{"formula": "K₂CaCu₂Br₆", "sg": "C2/m, no. 12", "xc": "r2SCAN+SOC", "energy separation of the spin-split valence bands [meV]": 0.00, "valence-band linear Rashba/Dresselhaus spin-splitting coefficient [eV Å]": 0.00, "spin-orbit-induced spin splitting in the conduction band [meV]": 0.00, "conduction-band spin-splitting coefficient α [eV Å]": 0.00}
{"formula": "MgVO₃", "sg": "Pnma, no. 62", "xc": "r2SCAN+U", "hole effective mass along the c axis [mₑ]": 2.9, "hole effective mass along [100] [mₑ]": 3.9, "m_h* along b [mₑ]": 8.5}